Calculated properties

| Formula | Space group | Method | Result |
|---|---|---|---|
| Mg2TaWO6 | R3 | r2SCAN+U | 15 component of the elastic stiffness tensor in Voigt notation 22.8 GPa |
| CuVO3F | P-1 | DFT (r2SCAN) | me* at 14° from [1−10] 1.2 m_e; me* at 11° from [101] 12 m_e; me* at 6° from [11−1] 21 m_e |
| K3Ra2AmO6 | C2/m | r2SCAN shifted to the HSE06 gap | long-wavelength refractive index 1.88; optical permittivity ε_opt 3.54; 589 nm refractive index 1.94; optical birefringence (λ → ∞) 0.067; Δn(589 nm) 0.086; lowest photon energy with direct absorption coefficient α_dir ≥ 1 μm⁻¹ 2.64 eV |
| La7Ir5 | C2/m | DFT (r2SCAN) | absorption cross section per unit volume of a small sphere in water from 400 to 700 nm 12 μm²/μm³; absorption cross section per unit volume of a small sphere in water from 700 to 1350 nm 6.9 μm²/μm³ |
| Na2SrZnAs2 | Pmc2_1 | r2SCAN shifted to the HSE06 gap | calculated E_onset − Eg 0.19 eV; lowest photon energy with direct absorption coefficient α_dir ≥ 10 μm⁻¹ 2.24 eV; direct absorption coefficient at 589 nm 8.5 per μm; theoretical maximum power conversion efficiency of a 0.5 μm thick solar cell from direct absorption 18.8 % |
| FrCaAsO4 | P2_1/m | r2SCAN + SOC | spin-splitting energy ΔE (VB) 0.00 meV; k-linear spin-splitting coefficient of the valence band 0.00 eV Å; spin splitting of the conduction band 0.00 meV; conduction band spin splitting parameter αc 0.00 eV Å |
| Zr13In3 | Amm2 | DFT (r2SCAN) | calculated band gap 0.00 eV |
| Tl3TiOF5 | P1 | DFT (r2SCAN) | occupation n_6s per Tl atom 1.8; band center ε_6s − E_VBM of occupied Tl states -2.32 eV; occupation n_6p per Tl atom 0.5; band center ε_6p − E_VBM of occupied Tl states -3.03 eV; occupation n_3d per Ti atom 1.9; band center ε_3d − E_VBM of occupied Ti states -3.35 eV |
| NaGaCr2O8 | C2/m | DFT (r2SCAN) | 11 component of the elastic stiffness tensor in Voigt notation 78.8 GPa; 12 component of the elastic stiffness tensor in Voigt notation 38.9 GPa; 13 component of the elastic stiffness tensor in Voigt notation 16.2 GPa; 22 component of the elastic stiffness tensor in Voigt notation 178 GPa; 23 component of the elastic stiffness tensor in Voigt notation 30.5 GPa; 33 component of the elastic stiffness tensor in Voigt notation 51.5 GPa |
| Sc4SiC2S | P-6m2 | DFT (r2SCAN) | position of the reflectivity dip 460 nm; reflectivity at the dip 36 % |
| C3H5NO | P2_1/c | hybrid DFT (HSE06) | calculated band gap 5.23 eV |
| BaSnTe2 | P21/c | r2SCAN+rVV10 | effective mass of electrons along the ab-plane normal 0.19 m_e; me* along a 0.45 m_e; electron effective mass along [010] 2.7 m_e |
| K3Pr2SmSe6 | C2/m | r2SCAN+rVV10 | electron effective mass along [010] 0.47 m_e; me* along a 0.47 m_e; effective mass of electrons along the ab-plane normal 0.72 m_e |
| Li6Zr2O7 | C2/c | DFT (r2SCAN) | electron effective mass m* parallel to the reciprocal axis a* 0.67 m_e; electron effective mass along [010] 1.2 m_e; electron effective mass along [001] 1.6 m_e |
| La2Pt2Zn3 | C2/m | DFT (r2SCAN) | ε2^inter(0.5 eV) 48; ε2^inter(0.75 eV) 40; ε2^inter(1 eV) 37; ε2^inter(1.25 eV) 31; ε2^inter(1.5 eV) 23; ε2^inter(2 eV) 18 |
| ScZr2Ru | P4mm | DFT (r2SCAN) | position of the reflectivity dip 540 nm; reflectivity at the dip 47 % |